DFT results

wurtzite AlN (P63mc, No. 186), Al-site Zn, 1 in 24 / DFT (PBEsol) / net spin magnetic moment per cell 0.924 μ_B / largest local magnetic moment (spin contribution) 0.211 μ_B
CaLaAlO4 (I4mm, No. 107), (100) slab, 5.6 Å film / HSE06@PBE / calculated E_g 3.4 eV